Crystal; Space group; System; Method; Remark; Result
monoclinic Al3GaIn2N6; Pm, #6; -; r²SCAN; -; enthalpy of formation -0.89 eV/atom
tetragonal Ge3HfLa2Rh4; P-4m2, #115; neutral point defect Hf_Rh (site 2 of 3), 30-atom simulation cell, with respect to the elemental phases; HSE06; doubtful: it includes the strain energy of another functional's geometry; formation enthalpy 1.96 eV
ScAlGe; I4/mmm; Si substituting for Ge, 1 in 10; GGA-PBEsol; -; "lattice parameter a 3.920 Å; unit-cell parameter c 13.67 Å; average nearest-neighbor distance at the 9-coordinate dopant site 2.732 Å; per-atom volume change ΔV/V_0 -0.365 %"
monoclinic AuCuF5; C2/c, #15; neutral point defect V_Cu, 28-atom simulation cell, with respect to the elemental phases; r²SCAN; doubtful: it includes the strain energy of another functional's geometry; formation enthalpy 5.06 eV
trigonal Mo2NbP4Ta; P3m1, #156; point defect Cl_P (site 3 of 8), with 12.5% chlorine; BEEF-vdW; -; mean density of states in a window of roughly ±0.4 eV centred on E_F 0.483 states/eV per atom
rhombohedral Al2Cu2Ti; R-3m, #166; -; GGA-PBEsol; -; enthalpy of formation -0.18 eV/atom
tetragonal Ge2IrMgSr; I-4m2, #119; -; r²SCAN; -; mean density of states in a window of roughly ±0.4 eV centred on E_F 0.525 states/eV per atom
tetragonal Si2TiZr2; P4/mbm, #127; (100) facet, 10.2-Å-thick slab; HSE06; -; calculated bandgap 0.00 eV
RuCo2Ni2Al5; Amm2; (010) surface, 6.0 Å film; vdW-DF2; -; work function Φ 4.99 eV
Pd2AgZn; Fm-3m; neutral Ag-on-Pd antisite, 32-atom cell, from the pure elements; HSE06; doubtful: it includes the strain energy of another functional's geometry; formation enthalpy 1.03 eV
monoclinic GeMnS4; C2/m, #12; sheet, 2 monolayers; r²SCAN+rVV10; -; energy of cleavage 0.32 J/m^2
monoclinic Ba3LaS4; P2/c, #13; (110) facet, 11.1-Å-thick slab; HISS; -; mean density of states in a window of roughly ±0.2 eV centred on E_F 0.290 states/eV per atom
orthorhombic AgIn5; Cmmm, #65; -; GGA-PBEsol; without LO-TO splitting; top zone-centre optical mode 122 cm⁻¹
trigonal HgMg2S8Zn5; P3m1, #156; neutral point defect V_Zn (site 3 of 5), 64-atom simulation cell, with respect to the elemental phases; r²SCAN; -; formation enthalpy 4.62 eV
hexagonal Ga6Ni4Y; P-6m2, #187; neutral point defect V_Ga (12-fold site), 33-atom simulation cell, with respect to the elemental phases; HSE06; doubtful: it includes the strain energy of another functional's geometry; formation enthalpy 1.98 eV
tetragonal Al5NP4; I-4, #82; neutral point defect V_Al (next to 4 P), 30-atom simulation cell, with respect to the elemental phases; BLYP+D3; doubtful: it includes the strain energy of another functional's geometry; formation enthalpy 4.87 eV
orthorhombic BaO7Si2Zn2; Cmcm, #63; point defect Hg_Zn, with 12.5% mercury; r²SCAN; -; "calculated max. energy gap near E_F 3.314 eV; calculated electronic gap between occupied and empty levels 3.314 eV"
tetragonal PdZn3; I4/mmm, #139; (100) facet, 7.4-Å-thick slab; optB88-vdW; doubtful: it includes the strain energy of another functional's geometry; surface energy γ 1.29 J/m^2
monoclinic H4I2O2Sr; C2/m, #12; neutral point defect O_i, calculated in a cell of 27 atoms; HSE06; -; largest displacement magnitude among host-lattice atoms 0.829 Å
Ni2P2O7; C2/m; (110) surface, 5.0 Å film; vdW-DF-cx; not the ground state; conduction band minimum below the vacuum level 6.02 eV
orthorhombic CrNiP; Pnma, #62; (001) facet, 10.0-Å-thick slab; GGA-PBEsol; "not the ground state; doubtful"; calculated bandgap 0.00 eV
monoclinic Au4Y; C2/m, #12; (110) facet, 10.6-Å-thick slab; HSE06; -; mean density of states in a window of roughly ±0.2 eV centred on E_F 0.313 states/eV per atom
monoclinic Co3Ni6Pd; P2_1/m, #11; (010) facet, 7.0-Å-thick slab; EAM (force field); -; surface energy γ 1.86 J/m^2
rhombohedral La2RuSi; R3m, #160; -; LDA; doubtful: it includes the strain energy of another functional's geometry; enthalpy of formation -0.45 eV/atom
monoclinic Al3As3In4P4; Cm, #8; point defect S_P (site 3 of 4), substituted fraction x = 1/12; r²SCAN; -; "lattice parameter a 7.123 Å; cell length b 4.110 Å; unit-cell parameter c 23.62 Å; average nearest-neighbor distance at the 4-coordinate dopant site 2.569 Å; per-atom volume change ΔV/V_0 0.357 %"
rhombohedral Ga4Ni3Sr3; R3m, #160; (11-20) facet, 5.1-Å-thick slab; HSE06; -; work function Φ 3.05 eV
triclinic CGe5Si6; P1, #1; neutral point defect V_Ge (site 3 of 3), 36-atom simulation cell, with respect to the elemental phases; r²SCAN; -; formation enthalpy 2.62 eV
hexagonal Cu5In; P-62m, #189; point defect Cd_In, substituted fraction x = 1/6; r²SCAN+SOC; -; mean density of states in a window of roughly ±0.4 eV centred on E_F 0.256 states/eV per atom
Pd8AgZn2; C2/m; (100) surface, 6.5 Å film; r²SCAN+SOC; doubtful: the average over energy may be far from the value at the Fermi level itself, and can even change the other way; mean density of states in a window of roughly ±0.2 eV centred on E_F 0.810 states/eV per atom
monoclinic AsCsZn; C2/m, #12; (010) facet, 4.2-Å-thick slab; TM; doubtful: it includes the strain energy of another functional's geometry; surface energy γ 0.57 J/m^2
Co3Si2; P-6m2; neutral Co vacancy (next to 5 Co and 6 Si), 30-atom cell; r²SCAN; doubtful: the cells may differ in a second way, such as a distortion that only some of them made, so their differences needn't come from the stated change; "avg. 1NN radial relaxation around the defect (+ outward, − inward) -0.006 Å; largest displacement magnitude among host-lattice atoms 0.314 Å"
hexagonal Bi2Ca6Pd; P-62m, #189; -; PET-OMat-S (machine-learned potential); -; compression modulus 32 GPa